{"compound": "RbCdInCl6", "space_group": "P312", "system": "(11-20) surface, 13.3 Å film", "method": "PET-OMAD-S+D3(BJ) (machine-learned potential)", "surface energy [J/m2]": 0.28}
{"compound": "RhCs2F4Cl2", "space_group": "I4/mmm, No. 139", "system": "(100) facet, slab thickness = 13.8 Å", "method": "r²SCAN+D3(BJ)-ATM", "electron affinity [eV]": 6.34}
{"compound": "SnMo2WS8", "space_group": "P-6m2, No. 187", "system": "N-for-S substitution (NS) (site 1 of 4), site fraction 1/24", "method": "rVV10", "substitution energy [eV]": 1.81}
{"compound": "CoPt2Al4", "space_group": "R-3m", "system": "(10-11) surface, 10.7 Å film", "method": "r²SCAN+rVV10", "work function [eV]": 4.22}
{"compound": "D019 MoCo3", "space_group": "P63/mmc", "system": "Nb substituting for Mo, 1 in 6", "method": "r²SCAN", "density of states within about 0.4 eV of the Fermi level [states/eV per atom]": 0.685, "spin polarisation near the Fermi level [%]": -2.01, "net spin moment of the cell [μB]": 10.39, "largest spin moment on one atom [μB]": 0.783}
{"compound": "SrYSe2F", "space_group": "P4/nmm", "method": "GGA-PBEsol", "remark": "without LO-TO splitting", "top optical phonon [cm-1]": 299}
{"compound": "La2ScRh4P3", "space_group": "P-4m2", "method": "r²SCAN+D3(BJ)", "density of states within about 0.4 eV of the Fermi level [states/eV per atom]": 0.538}
{"compound": "Ta3TeI7", "space_group": "P6_3mc, No. 186", "system": "two-dimensional crystal, 2 layers thick", "method": "rVV10", "remark": "doubtful", "ionization energy [eV]": 5.26}
{"compound": "Au5Cr3", "space_group": "Cmmm, No. 65", "system": "Mn-for-Cr substitution (MnCr) (next to 8 Au and 4 Cr), site fraction 1/12", "method": "r²SCAN", "remark": "not the ground state", "substitution energy [eV]": -0.74}
{"compound": "In2BSb3", "space_group": "I-4m2", "system": "(100) surface, 4.2 Å film", "method": "HSEsol", "ionization energy [eV]": 4.59}
{"compound": "Al6NiRhCo4", "space_group": "Imm2, No. 44", "method": "r²SCAN", "remark": "doubtful: it includes the strain energy of another functional's geometry", "energy of formation [eV/atom]": -0.68}
{"compound": "RhNaRb2F6", "space_group": "Fm-3m, No. 225", "system": "(110) facet, slab thickness = 9.0 Å", "method": "PET-MAD-S 1.6+D3(BJ) (machine-learned potential)", "surface energy [J/m2]": 0.68}
{"compound": "Ga4Pd3PtBa2", "space_group": "C222, No. 21", "system": "Ag-for-Pd substitution (AgPd) (5-fold site), site fraction 1/9", "method": "GGA-PBEsol", "lattice constant a [Å]": 6.324, "lattice constant b [Å]": 6.333, "lattice constant c [Å]": 10.36, "mean distance from the doped site to its 5 nearest neighbours [Å]": 2.724, "change in volume per atom [%]": 0.967}
{"compound": "In6AlPAs6", "space_group": "Imm2", "system": "neutral In vacancy (site 1 of 3), 28-atom cell", "method": "GGA-PBEsol", "mean outward shift of the defect site's first shell of neighbours [Å]": -0.412, "largest shift of a host atom [Å]": 0.830}
{"compound": "VTiO4", "space_group": "I4_1md, No. 109", "method": "r²SCAN", "volume [Å³/atom]": 10.2}
{"compound": "TiZrGe4O12", "space_group": "C2, No. 5", "system": "neutral Ti interstitial (Ti(i)), 36 atoms/cell", "method": "r²SCAN", "remark": "doubtful: two programs disagree under PBEsol", "net spin moment of the cell [μB]": 0.000}
{"compound": "AlSc5N6", "space_group": "P-3m1, No. 164", "system": "Cd-for-Sc substitution (CdSc) (site 3 of 3), site fraction 1/20", "method": "GGA-PBEsol", "substitution energy [eV]": 6.58}
{"compound": "BaLi2GeO4", "space_group": "I-42m, No. 121", "system": "(100) facet, slab thickness = 8.1 Å", "method": "SevenNet-0 (machine-learned potential)", "surface energy [J/m2]": 0.78}
{"compound": "Cu2LaP2", "space_group": "I4/mmm, No. 139", "method": "r²SCAN+SOC", "energy of formation [eV/atom]": -0.84}
{"compound": "SnAg2Te3", "space_group": "Cmc2_1, No. 36", "system": "(110) facet, slab thickness = 20.2 Å", "method": "LDA", "ionization energy [eV]": 5.03}
{"compound": "Sn2CaTe3", "space_group": "Immm, No. 71", "system": "(001) facet, slab thickness = 13.4 Å", "method": "r²SCAN+SOC", "remark": "doubtful: it includes the strain energy of another functional's geometry", "surface energy [J/m2]": 0.39}
{"compound": "CaF2-type FeSi2", "system": "(110) facet, slab thickness = 9.4 Å", "method": "WC", "remark": "doubtful: it includes the strain energy of another functional's geometry", "surface energy [J/m2]": 1.73}
{"compound": "ordered RbI0.25Cl1.75", "space_group": "Amm2, No. 38", "method": "r²SCAN", "energy of formation [eV/atom]": -1.47}
{"compound": "CaAuAl2", "space_group": "Cmcm", "system": "(001) surface, 14.0 Å film", "method": "GGA-PBEsol", "density of states within about 0.2 eV of the Fermi level [states/eV per atom]": 0.577}
{"compound": "HfTiGe", "space_group": "P4/nmm", "system": "neutral Ge-on-Ti antisite, 24-atom cell", "method": "r²SCAN", "mean outward shift of the defect site's first shell of neighbours [Å]": -0.013, "largest shift of a host atom [Å]": 0.134}
{"compound": "SrB2MnO6", "space_group": "R-3, No. 148", "method": "GGA-PBEsol", "largest spin moment on one atom [μB]": 2.550}
{"compound": "Mo3ZrS7Cl", "space_group": "P1, No. 1", "system": "pair in the middle configuration", "method": "PET-OMAD-S (machine-learned potential)", "remark": "doubtful: it includes the strain energy of another functional's geometry", "interaction energy of the pair (negative for attraction) [eV]": 0.541}
{"compound": "PdCs2TeSe", "space_group": "Pmc2_1, No. 26", "method": "AM05", "volume [Å³/atom]": 35.1}
{"compound": "AlSiO3", "space_group": "P-31m, No. 162", "system": "(10-10) facet, slab thickness = 4.1 Å", "method": "SevenNet-l3i5 (machine-learned potential)", "surface energy [J/m2]": 1.24}
{"compound": "InRuMg2", "space_group": "P6_3/mmc, No. 194", "system": "(0001) facet, slab thickness = 4.2 Å", "method": "HSE", "work function [eV]": 3.35}
{"compound": "In3Te4", "space_group": "R-3m, No. 166", "system": "Cl-for-Te substitution (ClTe) (3-fold site), site fraction 1/16", "method": "HSE06+D3(BJ)", "remark": "doubtful", "substitution energy [eV]": -0.92}
{"compound": "In4GaAs4Sb", "space_group": "Imm2", "system": "neutral As vacancy (site 2 of 4), 30-atom cell", "method": "r²SCAN", "remark": "doubtful", "net spin moment of the cell [μB]": 0.335, "largest spin moment on one atom [μB]": 0.036}